Calculated properties

* indium aluminum oxide (InAlO$_3$) (C2/m, No. 12), (001) surface plane, slab thickness = 5.9 Å: DFT (PBE) computed band-gap energy 1.06 eV